Computed values

crystal & space group & theory & mean distance from Si to its 11 nearest neighbours [Å] & mean distance from Ge to its 11 nearest neighbours [Å] \\
\hline
Co4Al2Si3Ge & Cm & r2SCAN meta-GGA & 2.558 & 2.587 \\
monoclinic ordered Co$_2$AlSi$_{0.5}$Ge$_{1.5}$ & Cm & r2SCAN meta-GGA & 2.582 & 2.613 \\